Simulation summary

We ran rev-vdW-DF2 on an ordered monolayer of the carboxylic acid C11H5F17O2 (R-COOH → RCOO* + ½ H2, R = 1H,1H,2H,2H-perfluorodecyl) on bare Mo(110) (2.38 molecules per nm², 1 per cell) (remark: not checked against measurements) and found that its surface work function prior to functionalisation is 4.83 eV.
We ran CCSD(T)//ωB97X-D3(BJ) on O⁻ formation from gaseous AsO<sub>2</sub>Cl by electron-induced ion-pair dissociation, leaving AsOCl⁺ (remark: not checked against measurements) and found that its thermodynamic threshold (T = 0 K) is 12.36 eV.
When monoclinic (P21/c) HfO2 with Ga on 18.8% of the cation sites and compensating vacancies on 4.69% of the O sites (stress-free, one quasi-random Hf26Ga6O61 cell) is calculated with HSE06 hybrid DFT (remark: not checked against measurements), the orientationally averaged ε<sub>∞</sub> is 4.10.
When S on O's site in wurtzite ZnO [P63mc] (neutral) is calculated with HSE06 hybrid DFT, the S–Zn interatomic distance (3 closest Zn neighbours) is 2.23 angstrom, the S–Zn stretching force constant for the 3 nearest Zn neighbors is 7.5 eV/Å², the distance between S and its 4th closest Zn neighbour is 2.26 angstrom and the S–Zn stretching force constant for the 4th nearest Zn atom is 6.4 eV/Å².
When substitutional N at the O site in a-InGaZnO with In:Ga:Zn = 1:1:2 (averaged over sites) is calculated with r2SCAN meta-GGA (remark: a learned potential made the glass; not checked against measurements, and a related check on crystals missed), the E(+1/-1) - E<sub>VBM</sub> is 0.53 eV.
We ran r2SCAN meta-GGA on Ge on Zr's site in monoclinic ZrO2 [P21/c] (charge -2) (remark: such values missed their lab check, which had only other elements) and found that its Zr 3d XPS binding energy shift from the pristine host (initial-state approximation, one atom 3.1 Å away from the defect center) is -0.34 eV, its Zr 3d core-electron binding energy shift ΔCEBE referenced to defect-free bulk (initial-state model, mean of 2 atoms at a distance of 3.4 Å from the defect centre) is -0.41 eV, its Zr 3d core-electron binding energy shift ΔCEBE referenced to defect-free bulk (initial-state model, mean of 2 atoms at a distance of 3.6 Å from the defect centre) is -0.42 eV, its Zr 3d XPS binding energy shift from the pristine host (initial-state approximation, one atom 3.8 Å away from the defect center) is -0.44 eV and its Zr 3d XPS binding energy shift from the pristine host (initial-state approximation, one atom 4.1 Å away from the defect center) is -0.44 eV.
We ran RPBE//rev-vdW-DF2 on the reaction CH3C* → CH2C* + H* on Si-terminated C54-TiSi2(111) and found that its activation energy from the adsorbed reactant is 0.73 eV.
We ran r2SCAN+rVV10//rev-vdW-DF2 on formation of cyclo[C(CH<sub>2</sub>CH<sub>3</sub>)(SiH<sub>2</sub>)CHCHCHCH]* and H* from cyclo[C(CH<sub>2</sub>CH<sub>3</sub>)(SiH<sub>3</sub>)CHCHCHCH]* on the NiSi(111) facet with Ni/Si termination (remark: not checked against measurements) and found that its reaction energy at infinite separation of the adsorbed species is -0.97 eV.